| Compound | Space group | System | Functional | Remark | Result | experimental value |
|---|---|---|---|---|---|---|
| Bi$_2$Se$_3$ | - | two-dimensional structure | r2SCAN | - | average electron effective mass 0.16 m₀ | - |
| MoNa2O6Ti | R3 | (0001)-plane biaxial strain: +3%, cell clamped out of plane | PBEsol | doubtful | average electron effective mass 1.51 m₀ | - |
| TiS$_2$ | - | two-dimensional structure | GFN1-xTB (tight binding) | - | theoretical band gap 0.51 eV | - |
| CuInW2O8 | P2 | - | PBEsol | - | avg. NN distance at the In site (6 neighbors) 2.146 angstrom | - |
| antiperovskite Cr3GaN | Pm-3m | - | PBEsol | - | density 7.386 g/cm³; average nearest-neighbor distance ⟨d$_{NN}$⟩ 2.045 angstrom; unit cell dimension a 3.777 angstrom; avg. NN distance at the Cr site (2 neighbors) 1.889 angstrom | a = 3.879 Å (cubic antiperovskite) |
| HfN | P6$_3$/mmc | uniaxial strain ∥ [0001]: +3.6% | PBE | without LO-TO splitting | maximum zone-center phonon frequency (no LO-TO splitting) 582 1/cm | - |
| Ga$_2$S$_3$ | R$\bar{3}$c | at the lattice parameters of In$_2$S$_3$ | PBEsol | doubtful | mean density of states in a window of roughly ±0.2 eV centred on E$_F$ 0.025 states/eV per atom | - |
| TaSnSe$_4$ | P$\bar{3}$m1 | +3% equibiaxial strain in (0001) | PBE+D3(BJ) | - | mean density of states in a window of roughly ±0.2 eV centred on E$_F$ 0.395 states/eV per atom; strain energy E$_s$ 17.63 meV per atom; direction-averaged in-plane stress σ$_{ip}$ (positive for tension) 3.880 GPa | - |
| Sr3CdFe2O6 | C2/m | - | PET-OMat-S (machine-learned potential) | - | lowest Γ-point phonon frequency excluding acoustic modes (imaginary reported as negative) -56.49 1/cm | - |
| periclase (MgO) | - | under 4.5 GPa | GW (G₀W₀@PBE) | - | theoretical minimum direct energy gap 7.654 eV | MgO (Fm-3m) at ambient pressure: band gap = 7.8 eV (direct) |
| AsTe | Fm$\bar{3}$m | - | PBEsol | - | mean density of states in a window of roughly ±0.2 eV centred on E$_F$ 0.521 states/eV per atom; Fermi-surface average of v$_F$ 15.17 10⁵ m/s | - |
| GeScSb$_3$S$_7$ | P3m1 | -3% [0001] uniaxial strain, lateral dimensions fixed | HSE06 | - | theoretical minimum direct energy gap 0.861 eV | - |